Calculated properties

1. YCu2Al3 intermetallic (P6/mmm), Ca atom occupying an Y lattice site (Ca_Y), 1 in 6: r2SCAN meta-GGA density of states within about 0.4 eV of the Fermi energy 0.245 states/eV per atom
2. Y4Bi3 (I-43d), Cd substituting for Bi, 1 in 12: HSE03 density of states within about 0.4 eV of the Fermi energy 0.850 states/eV per atom
3. LuCu6O8 (Fm-3m), Ag substituting for Cu, 8.33% Ag: r2SCAN meta-GGA density of states within about 0.4 eV of the Fermi energy 0.428 states/eV per atom
4. zirconium titanium nitride Zr5Ti3N8 (P4/mmm), P atom occupying a N lattice site (P_N) (site 2 of 5), 12.5% P: r2SCAN+SOC density of states within about 0.4 eV of the Fermi energy 0.413 states/eV per atom
5. MgCo6Zn6 intermetallic (C2/m), Rh atom occupying a Co lattice site (Rh_Co) (site 1 of 2), 1 in 12: r2SCAN meta-GGA density of states within about 0.4 eV of the Fermi energy 0.449 states/eV per atom, spin polarization around the Fermi energy -29.44 %, net spin magnetic moment per cell 16.57 μ_B, largest atomic spin magnetic moment 1.619 μ_B
6. lanthanum indium oxide La3InO3 (C2/m), neutral vacancy on the La sublattice (V_La) (site 1 of 3), 28-atom cell: r2SCAN meta-GGA (remark: doubtful) density of states within about 0.4 eV of the Fermi energy 0.358 states/eV per atom
7. SrZn4Si3 (P4/mmm), neutral Si-on-Zn antisite, 32-atom cell: HSE06 hybrid DFT density of states within about 0.4 eV of the Fermi energy 0.155 states/eV per atom
8. HfZrSbAs (P63mc), Ta substituting for Zr, 1 in 8: DFT-LDA density of states within about 0.4 eV of the Fermi energy 0.309 states/eV per atom
9. NiV2Se6 (C2/m): DFT-LDA density of states within about 0.4 eV of the Fermi energy 0.367 states/eV per atom
10. PtAlIn3Ga (I212121): DFT (PBEsol) density of states within about 0.4 eV of the Fermi energy 0.326 states/eV per atom, isotropic shear modulus μ (Hill approximation) 23.71 GPa, Hill-averaged Young's modulus 64.26 GPa, maximum zone-centre vibrational frequency of the computational cell 274.6 cm-1, excess enthalpy over a mechanical mixture of P4/mmm PtAl4Ga and P4/mmm PtIn4Ga 32.51 meV/atom, Hill-averaged Poisson ratio 0.355
11. Ca2Pd2Cu intermetallic (C2/m), Ni atom occupying a Pd lattice site (Ni_Pd), 1 in 12: HSE06 hybrid DFT density of states within about 0.4 eV of the Fermi energy 0.283 states/eV per atom
12. Y6In2CO (Fm-3m): r2SCAN meta-GGA density of states within about 0.4 eV of the Fermi energy 0.400 states/eV per atom
13. Zr4NiGa intermetallic (I422): DFT-LDA density of states within about 0.4 eV of the Fermi energy 1.111 states/eV per atom
14. Mg3Rh2NiIn3 intermetallic (P-62m), neutral Mg-on-Rh antisite defect (Mg_Rh), 27-atom cell: r2SCAN meta-GGA density of states within about 0.4 eV of the Fermi energy 0.437 states/eV per atom
15. zirconium niobium carbide ZrNb3C4 (R-3m), neutral vacancy on the Zr sublattice (V_Zr), 32-atom cell: BEEF-vdW density of states within about 0.4 eV of the Fermi energy 0.344 states/eV per atom
16. Fe4GaAl3 (Pmmm), Os substituting for Fe (next to 8 Al), 1 in 16: r2SCAN meta-GGA (remark: doubtful) density of states within about 0.4 eV of the Fermi energy 0.734 states/eV per atom, spin polarization around the Fermi energy -42.93 %, net spin magnetic moment per cell 12.96 μ_B, largest atomic spin magnetic moment 2.042 μ_B
17. Mg4Pd3In intermetallic (P4/mmm), Tl atom occupying an In lattice site (Tl_In), 12.5% Tl: r2SCAN meta-GGA density of states within about 0.4 eV of the Fermi energy 0.320 states/eV per atom
18. Ni8Si7Ge (R3): DFT (PBEsol) density of states within about 0.4 eV of the Fermi energy 0.368 states/eV per atom, excess enthalpy over a mechanical mixture of P213 NiSi and P213 NiGe 7.415 meV/atom
19. FeAl (Pm-3m), Pt substituting for Fe, 25% Pt: AM05+SOC (remark: doubtful: the result may owe much to the strain of another method's geometry) density of states within about 0.4 eV of the Fermi energy 0.925 states/eV per atom, net spin magnetic moment per cell 1.294 μ_B, largest atomic spin magnetic moment 0.484 μ_B
20. NbSn4S6Se4 (P3m1), P substituting for Se (site 3 of 4), 1 in 12: HISS density of states within about 0.4 eV of the Fermi energy 0.191 states/eV per atom
21. V2Al3 intermetallic (C2/m), neutral Al-on-vanadium antisite defect (Al_V), 30-atom cell: DFT (PBEsol) density of states within about 0.4 eV of the Fermi energy 0.504 states/eV per atom
22. CoNiCu3Al5 intermetallic (P4mm), neutral vacancy on the Cu sublattice (V_Cu) (site 1 of 3), 40-atom cell: DFT (PBEsol) density of states within about 0.4 eV of the Fermi energy 0.284 states/eV per atom, spin polarization around the Fermi energy -2.04 %, net spin magnetic moment per cell 2.015 μ_B, largest atomic spin magnetic moment 0.560 μ_B
23. NbPdSi (Pnma), Ag substituting for Pd, 1 in 8: r2SCAN meta-GGA density of states within about 0.4 eV of the Fermi energy 0.509 states/eV per atom
24. Pt13Ni3 intermetallic (Amm2): BEEF-vdW density of states within about 0.4 eV of the Fermi energy 1.433 states/eV per atom, spin polarization around the Fermi energy -26.78 %, largest atomic spin magnetic moment 0.853 μ_B